First-principles data

harmonic transition-state theory on RPBE//rev-vdW-DF2 gives SiH2Cl2* → SiH2Cl* + Cl* on Si-terminated CoSi2(111) with 9.0 Cl nm⁻² preadsorbed (1.12 nm² of surface per periodic cell) (remark: the barrier may be too high, as the path starts above the reactants' lowest state; may include a further rebuilding of the surface) a common logarithm of the reaction probability per surface collision from the gas phase at 300 °C, layer blocking not included of -51.6. DFT-HSE06 gives Mn on Zr's site in Pb2ZrTiO6 (R3m) (remark: a charge may not be stable; a further charge may be stable; this method missed its lab check) a highest stable charge state of 3 e.